Task: estimate the DFT-r2SCAN result for tetragonal Sc₂PtIn (space group #123).
Answer: d_NN(Sc–Pt) 2.83 Å and d_NN(Sc–In) 3.13 Å

Q: What does DFT-r2SCAN give for FeRu2Al3 (space group P4/mmm)?
A: The d_NN(Ru–Al) is 2.52 Å and the d_NN(Fe–Al) is 2.59 Å.

Q: What does r²SCAN+rVV10 give for monoclinic RhBrCl₂ (space group #12)?
A: The d_NN(Rh–Cl) is 2.35 Å and the d_NN(Rh–Br) is 2.47 Å.

Q: What does r²SCAN+rVV10 give for C4H6O7Sr (space group P21)?
A: The d_NN(H–O) is 0.97 Å, the d_NN(H–C) is 1.10 Å, the d_NN(C–O) is 1.25 Å and the d_NN(Sr–O) is 2.49 Å.

Task: estimate the DFT-r2SCAN result for monoclinic YCuGa (space group #12).
Answer: d_NN(Cu–Ga) 2.49 Å and d_NN(Y–Cu) 2.95 Å

Task: estimate the DFT-r2SCAN result for tetragonal LaInGe₂ (space group #123).
Answer: d_NN(In–Ge) 3.17 Å and d_NN(La–Ge) 3.17 Å

Task: estimate the DFT-r2SCAN result for monoclinic Ag₇Au₂In₂ (space group #12).
Answer: d_NN(Ag–Ag) 2.74 Å, d_NN(Ag–Au) 2.75 Å and d_NN(Ag–In) 2.84 Å

Q: What does r²SCAN+U+rVV10 give for trigonal Cs₂LiMnBr₆ (space group #164)?
A: The d_NN(Mn–Br) is 2.59 Å, the d_NN(Li–Br) is 2.69 Å and the d_NN(Cs–Br) is 3.72 Å.

Q: What does r²SCAN+rVV10 give for triclinic C₂₀H₁₈CdN₈O₁₀ (space group #2)?
A: The d_NN(Cd–O) is 2.28 Å.

Task: estimate the DFT-r2SCAN result for hexagonal Sc₆MgBi₂ (space group #189).
Answer: d_NN(Sc–Mg) 2.91 Å and d_NN(Sc–Bi) 2.97 Å

Q: What does DFT-r2SCAN give for hexagonal Ca₃Ag₂AuIn₃ (space group #189)?
A: The d_NN(Au–In) is 2.88 Å, the d_NN(Ag–In) is 2.95 Å and the d_NN(Ca–Au) is 3.14 Å.

Q: What does DFT-r2SCAN give for monoclinic Mg₃Pd₆Cu (space group #11)?
A: The d_NN(Mg–Pd) is 2.57 Å, the d_NN(Pd–Cu) is 2.57 Å and the d_NN(Pd–Pd) is 2.71 Å.